compound & symmetry & case & functional & remark & result \\
\hline
vanadium nitride (VN) & P-6m2 & gold diffusion by exchange with a vacancy, substituting for N, as a complex with a vacant N site & r2SCAN meta-GGA & - & Bader charge of Au (in the lowest state) -1.03 e; magnetic moment of Au (in the lowest state) 0 μB; relaxation volume (in the lowest state) 18.5 Å³; shortest Au-V distance (in the lowest state) 2.24 Å; shortest Au-N distance (in the lowest state) 2.87 Å \\
Au_Ti in a-Ti35Al15N50 & - & arithmetic mean over sites & r2SCAN meta-GGA & a learned potential made the glass & Bader charge of Au -0.30 e; Bader volume of Au 21.7 Å³; magnetic moment of Au 0 μB; distance from Au to its nearest atom 2.16 Å \\
interstitial Au in amorphous Ta40W35Si25 & - & geometry-optimized from the largest cavities, site average & r2SCAN meta-GGA & a learned potential made the glass & Bader charge of Au (at the easiest hop's saddle) -1.49 e; Bader volume of Au (at the easiest hop's saddle) 20.7 Å³; magnetic moment of Au (at the easiest hop's saddle) 0 μB; distance from Au to its nearest atom (at the easiest hop's saddle) 2.36 Å \\
tetragonal Ti$_2$CN & I4$_1$/amd & Au substitutional on N, atomically ordered alloy & r2SCAN meta-GGA & - & Bader charge of Au -0.89 e; magnetic moment of Au 0 μB; relaxation volume 18.4 Å³; shortest Au-Ti distance 2.41 Å; shortest Au-C distance 3.03 Å; shortest Au-N distance 3.05 Å \\
TiB2 & P6/mmm & Au migration by the interstitial mechanism & r2SCAN meta-GGA & - & Bader charge of Au (in the lowest state) -1.43 e; magnetic moment of Au (in the lowest state) 0 μB; relaxation volume (in the lowest state) 27.5 Å³; shortest Au-B distance (in the lowest state) 2.01 Å; shortest Au-Ti distance (in the lowest state) 2.51 Å \\
an extra Au atom in amorphous Ru80P20 & - & relaxed from the largest voids, mean over sites & r2SCAN meta-GGA & a learned potential made the glass & Bader charge of Au (at rest) -0.35 e; Bader volume of Au (at rest) 17.1 Å³; magnetic moment of Au (at rest) 0 μB; distance from Au to its nearest atom (at rest) 2.50 Å \\
Mo3Al & Pm-3n & aluminum-site gold (Au_Al) & r2SCAN meta-GGA & - & Bader charge of Au -1.25 e; magnetic moment of Au 0 μB; relaxation volume 3.5 Å³; shortest Au-Mo distance 2.80 Å \\
interstitial Au in amorphous Hf41Si11N48 & - & geometry-optimized from the largest cavities, site average & r2SCAN meta-GGA & a learned potential made the glass & Bader charge of Au (at the easiest hop's saddle) -1.37 e; Bader volume of Au (at the easiest hop's saddle) 27.4 Å³; magnetic moment of Au (at the easiest hop's saddle) 0 μB; distance from Au to its nearest atom (at the easiest hop's saddle) 2.46 Å \\